Calculated properties

Task: estimate the PBEsol result for low-temperature monoclinic BaBiO3 (space group P21/c).
Answer: shortest bond length from O to its first coordination sphere 2.140 Å and first-shell O bond distance (max.) 2.294 Å

Q: What does HSE06 give for FeSeO (space group P2_1/c)?
A: The shortest bond length from O to its first coordination sphere is 1.845 Å and the first-shell O bond distance (max.) is 2.142 Å.

Task: estimate the r2SCAN+D3(BJ) result for C2H2N4O12 (space group P2_1/c).
Answer: shortest bond length from O to its first coordination sphere 1.189 Å and first-shell O bond distance (max.) 1.474 Å

Q: What does r2SCAN+D3(BJ) give for C18H10Br2N2O4 (space group P2_1/c) (at 2 GPa) (remark: doubtful: the cell's symmetry or starting geometry may have kept it from a lower structure)?
A: The shortest bond length from O to its first coordination sphere is 1.235 Å and the first-shell O bond distance (max.) is 1.257 Å.

Q: What does r²SCAN give for M'-LuTaO4?
A: The shortest bond length from O to its first coordination sphere is 1.874 Å and the first-shell O bond distance (max.) is 1.980 Å.

Q: What does HSE06 give for wolframite InNbO4?
A: The shortest bond length from O to its first coordination sphere is 1.872 Å and the first-shell O bond distance (max.) is 2.143 Å.

Task: estimate the HSE06 result for Mg4La4N4SO3 (space group Cm).
Answer: shortest bond length from O to its first coordination sphere 1.944 Å and first-shell O bond distance (max.) 2.362 Å

Task: estimate the r²SCAN result for RuInO4 (space group P21/c).
Answer: shortest bond length from O to its first coordination sphere 1.916 Å and first-shell O bond distance (max.) 2.138 Å

Q: What does r2SCAN+D3(BJ) give for C20H14N2O8 (space group P-1) (at 4 GPa) (remark: doubtful: two programs disagree under rVV10)?
A: The shortest bond length from O to its first coordination sphere is 1.039 Å.

Task: estimate the r2SCAN+D3(BJ) result for C3H6O (space group P21/c).
Answer: shortest bond length from O to its first coordination sphere 1.216 Å and first-shell O bond distance (max.) 1.216 Å

Q: What does HSE06 give for CuZnS2O8 (space group C2/m)?
A: The shortest bond length from O to its first coordination sphere is 1.454 Å and the first-shell O bond distance (max.) is 1.485 Å.

Q: What does r²SCAN give for BaVAs2O8 (space group C2/m)?
A: The shortest bond length from O to its first coordination sphere is 1.670 Å and the first-shell O bond distance (max.) is 1.949 Å.

Q: What does r²SCAN give for Ta6O (space group C2/m)?
A: The shortest bond length from O to its first coordination sphere is 2.190 Å and the first-shell O bond distance (max.) is 2.337 Å.

Q: What does r2SCAN+D3(BJ) give for AgTe2O5 (space group C2/c) (remark: doubtful)?
A: The shortest bond length from O to its first coordination sphere is 1.866 Å.

Q: What does r2SCAN+D3(BJ) give for C10H6O6 (space group C2/c) (at 6 GPa) (remark: doubtful)?
A: The shortest bond length from O to its first coordination sphere is 1.022 Å.

Q: What does r²SCAN give for RhAgP2O8 (space group C2/m)?
A: The shortest bond length from O to its first coordination sphere is 1.502 Å and the first-shell O bond distance (max.) is 1.564 Å.